First-principles data

Formula & Space group & System & Functional & Remark & Largest atomic spin magnetic moment [Bohr magnetons] \\
\hline
Fe4ZnGa & C2/m & (110) surface, 3.5 Å film & DFT (r2SCAN) & doubtful: the result may have an error that comes from the set-up or the analysis & 2.987 \\
Bi3 O7 Ta1 & C222₁ & Mo replacing Ta, 1 out of 4 & RS-DDH & doubtful: differences from other cells or methods may come from unequal k-meshes, smearings or other settings & 0.538 \\
Br3 Fr1 Mn1(10-10) & P6₃/mmc & thickness t = 6.6 Å & hybrid DFT (HSE06) & not the ground state & 4.653 \\
Ga1 N8 Sc5 Y2 & C222 & neutral native N interstitial, supercell of 32 atoms & r2SCAN+D3(BJ) & doubtful: the result may have an error that comes from the set-up or the analysis & 0.220 \\
Cs3CrF6 & Fm-3m & - & hybrid DFT (HSE06) & - & 2.587 \\
VOF (vanadium(III) oxyfluoride) & P4₁2₁2 & (001) slab, thickness t = 7.6 Å & r2SCAN+D3(BJ)-ATM & - & 1.741 \\
BaZrSiO5 & C2/c & neutral H interstitial, 32-atom cell & DFT (r2SCAN) & doubtful: differences from other cells or methods may come from unequal k-meshes, smearings or other settings & 0.544 \\
CrMoF6 & R-3 & - & GAM & - & 3.082 \\
LiOsF6 & R-3 & - & DFT (r2SCAN) & - & 1.676 \\
Ir1 O4 Rb4(100) & I4/m & thickness t = 4.1 Å & HISS & not the ground state & 1.501 \\
perovskite NaCoF₃(001) & - & thickness t = 10.7 Å & r2SCAN+rVV10 & not the ground state & 2.711 \\
Bi2 F8 Fe1(010) & C2/m & thickness t = 3.7 Å & DFT (r2SCAN) & - & 3.487 \\
Cs4 O4 Ru1(100) & I4/m & thickness t = 12.8 Å & DFT (r2SCAN) & not the ground state & 1.151 \\
Ba3VO6 & Cmc21 & Cs substituting for Ba (7-fold site), 16.7% Cs & LDA+U & - & 0.898 \\
CrGaB2O6 & R-3 & - & DFT-PBEsol & - & 2.804 \\
Ba4 P2 S1 & I4₁/amd & neutral Ba vacancy, supercell of 28 atoms & DFT-PBEsol & doubtful: differences from other cells or methods may come from unequal k-meshes, smearings or other settings & 0.427 \\